Simulation summary

1. Cl at the Σ19 (116)[1-10] symmetric tilt grain boundary in bcc Mo, interstitial, 3.27 solute atoms per nm²: r²SCAN (remark: the solute changed the boundary's structure) shortest Cl-Mo distance 2.34 Å, Bader charge of the Cl solute -0.95 e, expansion normal to the boundary, relative to the clean one 0.36 Å